{"formula": "LiCd₂GaS₄", "sg": "I-42m", "case": "neutral missing Li atom (v_Li), 32-atom cell, from the pure elements", "xc": "PET-OMat-S (machine-learned potential)", "formation energy E_f [eV]": 3.05}
{"formula": "Mg₂PdBi", "sg": "P4/mmm", "case": "neutral antisite Pd on the Mg sublattice (Pd_Mg), 32-atom cell, from the pure elements", "xc": "GGA-PBEsol", "formation energy E_f [eV]": 0.27}
{"formula": "In₅Ga₂AsSb₆", "sg": "Cm", "case": "neutral missing Ga atom (v_Ga) (next to 4 Sb), 42-atom cell, from the pure elements", "xc": "GAM", "remark": "doubtful: it includes the strain energy of another functional's geometry", "formation energy E_f [eV]": 1.93}
{"formula": "Sn₂WMo₂S₁₀", "sg": "P1", "case": "neutral antisite W on the Mo sublattice (W_Mo), 30-atom cell, from the pure elements", "xc": "HSE06", "remark": "doubtful: it includes the strain energy of another functional's geometry", "formation energy E_f [eV]": 0.14}
{"formula": "YCu7O12", "sg": "Im-3", "case": "neutral O vacancy, 40-atom cell, from the pure elements", "xc": "HSE06", "remark": "doubtful: it includes the strain energy of another functional's geometry", "formation energy E_f [eV]": -0.08}
{"formula": "CaPt2In7", "sg": "I4/mmm", "case": "neutral In vacancy (5-fold site), 30-atom cell, from the pure elements", "xc": "MACE-MPA-0 (machine-learned potential)", "formation energy E_f [eV]": 0.94}
{"formula": "K₂NaLiTe₂", "sg": "P-4m2", "case": "neutral antisite Na on the Li sublattice (Na_Li), 48-atom cell, from the pure elements", "xc": "PET-MAD-S 1.6 (machine-learned potential)", "formation energy E_f [eV]": 0.08}
{"formula": "AgSbTe2", "sg": "P-3m1", "case": "neutral Ag-on-Sb antisite (site 2 of 2), 36-atom cell, from the pure elements", "xc": "LDA", "remark": "doubtful: it includes the strain energy of another functional's geometry", "formation energy E_f [eV]": 0.10}
{"formula": "V₃Pd₄", "sg": "P6/mmm", "case": "neutral antisite vanadium on the Pd sublattice (14-fold site), 28-atom cell, Pd-rich", "xc": "r²SCAN-L", "remark": "doubtful: it includes the strain energy of another functional's geometry", "formation energy E_f [eV]": 0.84}
{"formula": "Au₄Ag₄Sn", "sg": "I4/mmm", "case": "neutral missing Au atom (v_Au), 27-atom cell, from the pure elements", "xc": "PET-OMAD-S (machine-learned potential)", "formation energy E_f [eV]": 0.69}
{"formula": "Ba3Ti2MnO9", "sg": "P-3m1", "case": "neutral Ba vacancy (site 2 of 2), 30-atom cell, from the pure elements", "xc": "BLYP", "remark": "doubtful: it includes the strain energy of another functional's geometry", "formation energy E_f [eV]": 8.00}
{"formula": "La₃Ni₈Au", "sg": "Cm", "case": "neutral missing La atom (v_La) (next to 3 Au, 1 La and 12 Ni), 36-atom cell, from the pure elements", "xc": "HSE06", "remark": "doubtful: it includes the strain energy of another functional's geometry", "formation energy E_f [eV]": 1.39}
{"formula": "ScVF₆", "sg": "Fm-3m", "case": "neutral antisite Sc on the vanadium sublattice (Sc_V), 32-atom cell, from the pure elements", "xc": "TM", "remark": "doubtful: it includes the strain energy of another functional's geometry", "formation energy E_f [eV]": -4.15}
{"formula": "Y₂MnZrS₆", "sg": "R3", "case": "neutral missing S atom (v_S) (site 2 of 2), 30-atom cell, from the pure elements", "xc": "MACE-MPA-0 (machine-learned potential)", "formation energy E_f [eV]": 2.99}
{"formula": "Ca2Ag", "sg": "Pnma", "case": "neutral Ca interstitial, 24-atom cell, Ca-rich", "xc": "r²SCAN", "formation energy E_f [eV]": 1.58}
{"formula": "Ti₂Ir₆B", "sg": "P4/mmm", "case": "neutral antisite Ir on the Ti sublattice (Ir_Ti), 36-atom cell, from the pure elements", "xc": "GGA-PBEsol", "formation energy E_f [eV]": 4.76}